Task: estimate the MS0 result for bismuth orthotantalate (space group I4₁/amd).
Answer: hole effective mass (harmonic mean over directions) 0.710 m0

Task: estimate the PBEsol result for AlGa₅P₂Sb₄ (space group C2).
Answer: hole effective mass (harmonic mean over directions) 0.114 m0

Task: estimate the PBEsol result for Zn₃Cd₃Se₅Te (space group P3m1) ((0001) biaxial strain, ε = +1.6%) (remark: doubtful: two programs disagree under PBEsol).
Answer: hole effective mass (harmonic mean over directions) 0.308 m0

Task: estimate the PBEsol result for Zn6STe5 (space group P3m1).
Answer: hole effective mass (harmonic mean over directions) 0.224 m0